Computed values

Formula  Symmetry  Functional  Result
Sn$_5$Ga$_2$Ca$_4$  P2/m, #10  r²SCAN  resistivity times mean free path along worst axis 38.6 ×10⁻¹⁶ Ω m²
Y7PtS5  Cmcm  r²SCAN  shear modulus 47.1 GPa; Young's modulus 120 GPa; Poisson ratio 0.28; density 5.54 g/cm³; hydrostatic bulk modulus 89.5 GPa; universal anisotropy index 0.35